First-principles data

compound, case, method, remark, Δγ_GB (specific resistance change from the clean GB) [fΩ m²], specific resistance (resistance × area) [fΩ m²], mean electron reflectivity [%], G/A (Landauer) [×10¹⁵ S/m²]
Ru-doped Σ19 (116)[1-10] symmetric tilt grain boundary of bcc Mo, "sitting substitutionally on Mo positions, solute excess counted as 3.27 solute atoms per nm²", r2SCAN + Landauer transport, this method missed its lab check on pure metals' clean boundaries; may not be converged, -0.083, 0.768, 48.8, 0.6347
S at the Σ9 (221)[1-10] symmetric tilt grain boundary in fcc Cu, "substituting for Cu, 5.21 solute atoms per nm²", LAK + Landauer transport, the same calculation in r2SCAN missed its lab check on pure metals' clean boundaries, 0.563, 0.817, 48.1, 0.5896
W at the (11-23)[1-100] symmetric tilt grain boundary in hcp Ru, "substituting for Ru, 3.63 solute atoms per nm²", LAK + Landauer transport, the same calculation in r2SCAN missed its lab check on pure metals' clean boundaries; may not be converged, 0.026, 0.682, 54.4, 0.7967